DFT results

Crystal & Symmetry & System & Method & Remark & Result & observed \\
\hline
Lu$_{2}$TaNbO$_{8}$ & P-1 & - & B3PW91 & - & calculated smallest direct gap 5.637 eV & - \\
Ba2AgSbO6 & I4/m & +2.4% uniaxial strain along [001], other dimensions held & AM05 & - & calculated smallest direct gap 0.996 eV & - \\
SrAg2Te2 & P-3m1 & - & r²SCAN+D3(BJ) & - & calculated smallest direct gap 1.421 eV & - \\
Hf$_{3}$Ge$_{2}$SiN$_{8}$ & R3m & - & SCAN & doubtful: the gap is so narrow that the bands may be crossed or inverted & calculated smallest direct gap 0.117 eV & - \\
GaCuS$_{2}$ & R-3m & - & HSE & - & calculated smallest direct gap 2.543 eV; hole mass (harmonic mean over directions) 0.573 m_e & GaCuS2 (chalcopyrite, I-42d): band gap 2.43 eV (direct), hole mass 0.69 m_e \\
PbBiPO6 & P312 & on the lattice of BaBiPO6 & HSE & - & calculated smallest direct gap 3.003 eV & - \\
NaPbRhH$_{6}$ & F-43m & - & SCAN & - & calculated smallest direct gap 2.227 eV & - \\
Sb$_{4}$TeSe$_{3}$Br$_{4}$ & P3m1 & - & TPSSh & - & calculated smallest direct gap 1.443 eV & - \\
NaAgTlAlS4 & I-4 & - & GGA-PBEsol & - & calculated smallest direct gap 1.210 eV & - \\
MgZrSi$_{2}$O$_{7}$ & C2 & - & DD-r²SCANH & - & calculated smallest direct gap 7.960 eV & - \\
dialuminum triselenide & Pna2$_{1}$ & - & GLLB-SC & - & calculated smallest direct gap 2.518 eV & Al2Se3 (defect wurtzite, P63mc): band gap 3.1 eV (300 K) \\
IrBO$_{3}$ & R-3c & - & DD-r²SCANH & - & calculated smallest direct gap 3.511 eV & - \\
InGa3Tl4Se8 & P3m1 & - & HSE06+D3(BJ) & - & calculated smallest direct gap 0.488 eV & - \\
AsS & C2/c & at 3 GPa & HSE06+D3(BJ) & - & calculated smallest direct gap 2.141 eV & - \\
C$_{6}$H$_{4}$BBrO$_{2}$ & C2/c & -0.75% biaxial strain in the (001) plane & HSE06+D3 & - & calculated smallest direct gap 4.848 eV & - \\
MgCd$_{2}$S$_{2}$Se & I4mm & - & HSE & - & calculated smallest direct gap 2.403 eV & - \\